Simulation summary

Formula & Symmetry & Functional & G-modulus [GPa] & E [GPa] & lab value \\
\hline
ZrYLiON2 & P3m1 & r2SCAN+rVV10 & 52 & 136 & - \\
Nb4VN6 & P-6c2 & DFT-r2SCAN & 168 & 416 & - \\
Nb5B2N2 & Cmmm & DFT-r2SCAN & 119.4 & 313 & - \\
Co2Ga2Al & P-3m1 & DFT-r2SCAN & 78 & 193 & - \\
Pt6VHf & Fm-3m & DFT-r2SCAN & 110 & 288 & - \\
CmSI & R-3m & r2SCAN+rVV10 & 11 & 29 & - \\
Ru8Ni8Sc6Si7 & Fm-3m & DFT-r2SCAN & 88 & 228 & - \\
Ga3Co2MnGe2 & R-3m & DFT-r2SCAN & 50 & 130 & - \\
Nb5Si3 & I4/mcm & DFT-r2SCAN & 135 & 332 & Young's modulus = 330 GPa \\
Ag3HSe2O8 & P1 & DFT-r2SCAN & 8 & 22 & - \\
BiTl9Te6 & I4/m & r2SCAN+rVV10 & 16 & 41 & - \\
Heusler Ru2TiSn & Fm-3m & DFT-r2SCAN & 123 & 312 & - \\